First-principles data

Ni4AlPt3 in Pmm2, #25 by PBEsol+DMFT => largest lasting moment of a d shell in the paramagnet 0.410 μB, largest instantaneous moment of a d shell 1.048 μB, mass enhancement of the quasiparticles 1.933